Q: What does PBEsol, for the best-conducting or the mean polarisation give for NaSc₄Se₅ in #160 (wavelength: 633, thickness: 200) (remark: above a zero of ε1 at 1.69 eV that is too damped to count)?
A: The energy of the lowest plasmon for the best-conducting or the mean polarisation is 17.69 eV.

Task: estimate the r²SCAN, for the best-conducting or the mean polarisation result for KLi₂Pd₂ in #129.
Answer: energy of the lowest plasmon for the best-conducting or the mean polarisation 6.63 eV

Q: What does r²SCAN, for the best-conducting or the mean polarisation give for ordered Ga₀.₃₇₅Al₀.₆₂₅ in #65?
A: The energy of the lowest plasmon for the best-conducting or the mean polarisation is 15.19 eV.

Task: estimate the r²SCAN+rVV10, for the best-conducting or the mean polarisation result for Hg₄BClF₃ in #1.
Answer: energy of the lowest plasmon for the best-conducting or the mean polarisation 4.77 eV

Task: estimate the r²SCAN, for the best-conducting or the mean polarisation result for SrPo₆Te₂ in #129.
Answer: energy of the lowest plasmon for the best-conducting or the mean polarisation 4.66 eV

Q: What does PBEsol, for the best-conducting or the mean polarisation give for CaAgAl₂ in #166 (wavelength: 350, thickness: 10)?
A: The energy of the lowest plasmon for the best-conducting or the mean polarisation is 12.35 eV.

Task: estimate the r²SCAN+rVV10, for the best-conducting or the mean polarisation result for YBiTe in P4/nmm.
Answer: energy of the lowest plasmon for the best-conducting or the mean polarisation 15.94 eV

Q: What does PBE, for the best-conducting or the mean polarisation give for CaPd₂Ga₂ in #139 (wavelength: 633, thickness: 10)?
A: The energy of the lowest plasmon for the best-conducting or the mean polarisation is 12.45 eV.

Task: estimate the PBEsol, for the best-conducting or the mean polarisation result for KAg₂Sn₂ in #139 (wavelength: 633, thickness: 10).
Answer: energy of the lowest plasmon for the best-conducting or the mean polarisation 3.52 eV

Q: What does r²SCAN+rVV10, for the best-conducting or the mean polarisation give for CaCuSbAs in #129 (remark: above a zero of ε1 at 2.66 eV that is too damped to count)?
A: The energy of the lowest plasmon for the best-conducting or the mean polarisation is 15.44 eV.

Task: estimate the PBEsol, for the best-conducting or the mean polarisation result for AuGa₅ in #140 (wavelength: 633, thickness: 10).
Answer: energy of the lowest plasmon for the best-conducting or the mean polarisation 14.05 eV

Q: What does PBEsol, for the best-conducting or the mean polarisation give for TlInTe in #164 (wavelength: 633, thickness: 10)?
A: The energy of the lowest plasmon for the best-conducting or the mean polarisation is 5.45 eV and the photon energy at which transitions between bands give an ε2 of 1 for the best-conducting or the mean polarisation is 0.40 eV.

Task: estimate the r²SCAN+rVV10, for the best-conducting or the mean polarisation result for NaTa₃O₇ in #119.
Answer: energy of the lowest plasmon for the best-conducting or the mean polarisation 2.28 eV

Q: What does r²SCAN, for the best-conducting or the mean polarisation give for Li₂Al in #63?
A: The energy of the lowest plasmon for the best-conducting or the mean polarisation is 1.42 eV.

Task: estimate the r²SCAN, for the best-conducting or the mean polarisation result for Ta₂W in #139.
Answer: energy of the lowest plasmon for the best-conducting or the mean polarisation 23.48 eV

Q: What does r²SCAN, for the best-conducting or the mean polarisation give for Mg₂Pt in #129?
A: The energy of the lowest plasmon for the best-conducting or the mean polarisation is 8.80 eV.

Q: What does r²SCAN, for the best-conducting or the mean polarisation give for SrZnAl in #62?
A: The energy of the lowest plasmon for the best-conducting or the mean polarisation is 11.63 eV.

Q: What does r²SCAN, for the best-conducting or the mean polarisation give for Sc₂Pt in #62 (remark: above a zero of ε1 at 1.12 eV that is too damped to count)?
A: The energy of the lowest plasmon for the best-conducting or the mean polarisation is 13.26 eV.

Q: What does r²SCAN+rVV10, for the best-conducting or the mean polarisation give for 1T-LiTiS2 in P-3m1?
A: The energy of the lowest plasmon for the best-conducting or the mean polarisation is 1.53 eV.

Q: What does PBE, for the best-conducting or the mean polarisation give for Y2AgI2 in P-3m1 (wavelength: 1550, thickness: 10)?
A: The energy of the lowest plasmon for the best-conducting or the mean polarisation is 1.39 eV.

Q: What does r²SCAN+rVV10, for the best-conducting or the mean polarisation give for C40 TaSi₂ in #180 (remark: above a zero of ε1 at 0.86 eV that is too damped to count)?
A: The energy of the lowest plasmon for the best-conducting or the mean polarisation is 21.25 eV.

Q: What does r²SCAN, for the best-conducting or the mean polarisation give for TlNbS₂ in #194?
A: The energy of the lowest plasmon for the best-conducting or the mean polarisation is 1.52 eV.

Task: estimate the r²SCAN, for the best-conducting or the mean polarisation result for Pt3Ga4Ge2 in I4/mmm.
Answer: energy of the lowest plasmon for the best-conducting or the mean polarisation 15.93 eV

Task: estimate the r²SCAN, for the best-conducting or the mean polarisation result for MgPt₄In₄ in #166.
Answer: energy of the lowest plasmon for the best-conducting or the mean polarisation 11.98 eV

Q: What does PBEsol, for the best-conducting or the mean polarisation give for Sr₄Cu₃Ga in #187 (wavelength: 555, thickness: 10)?
A: The energy of the lowest plasmon for the best-conducting or the mean polarisation is 7.39 eV.

Q: What does PBE, for the best-conducting or the mean polarisation give for CaPd₄In₃ in #229 (wavelength: 633, thickness: 10)?
A: The energy of the lowest plasmon for the best-conducting or the mean polarisation is 11.14 eV.

Q: What does r²SCAN+rVV10, for the best-conducting or the mean polarisation give for Cs₃PtAu₂ in #194?
A: The energy of the lowest plasmon for the best-conducting or the mean polarisation is 4.71 eV.

Q: What does r²SCAN, for the best-conducting or the mean polarisation give for ordered Mg₀.₆Hg₀.₄ in #127?
A: The energy of the lowest plasmon for the best-conducting or the mean polarisation is 9.50 eV.

Q: What does r²SCAN, for the best-conducting or the mean polarisation give for SrPd₃B₂ in #191?
A: The energy of the lowest plasmon for the best-conducting or the mean polarisation is 12.35 eV.

Task: estimate the r²SCAN, for the best-conducting or the mean polarisation result for SrCa3Pt in Pm-3m.
Answer: energy of the lowest plasmon for the best-conducting or the mean polarisation 4.63 eV

Q: What does r²SCAN+rVV10, for the best-conducting or the mean polarisation give for rutile TaO2 in P42/mnm?
A: The energy of the lowest plasmon for the best-conducting or the mean polarisation is 3.45 eV.

Q: What does r²SCAN+rVV10, for the best-conducting or the mean polarisation give for BaPd₂P₂ in #139 (remark: above a zero of ε1 at 2.58 eV that is too damped to count)?
A: The energy of the lowest plasmon for the best-conducting or the mean polarisation is 13.64 eV.